(101) surface of α-cristobalite SiO₂ with 4.9 Q³ silanols/nm², band of the O-H stretch of hydrogen-bonded OH bonded to Ge (one mode per cell) at the reacting site after the step Ge-O-H* + HfCl4 → Ge-O-HfCl3* + HCl (earlier: GeCl4 binds at O-H and loses Cl as HCl, then H2O replaces the grafted group's Cl with OH, releasing HCl (three times)), slab model with a cell area of 1.6 nm²
functional: rev-vdW-DF2
remark: the product may have lower forms
mean length of the stretching bonds: 1.003 Å